First-principles data

Task: estimate the rev-vdW-DF2 result for ring opening of adsorbed cyclo[CCH(O)CHCHCH] to CCHCHCHCHO* on Rh(211).
Answer: d(C–C) at the saddle point for the bond being cleaved 1.91 Å, TS imaginary mode frequency with a frozen slab (absolute value) 524 1/cm, q_Bader(ads) at the TS -0.76 e and zero-point vibrational energy correction to the forward reaction barrier -0.10 eV